Computed values

tetragonal LiIn2AsTe2 (space group I-4m2) by BEEF-vdW => volume 32.8 Å³ per atom
trigonal CdHg5Se3Te3 (space group P3m1) by PET-OMAD-S (machine-learned potential) => volume 31.6 Å³ per atom
tetragonal LiScAgAl (space group I-4m2) by r2SCAN-L => volume 16.8 Å³ per atom
rhombohedral Mg2Sc2Cu3 (space group R-3m) by PBEsol => volume 17.4 Å³ per atom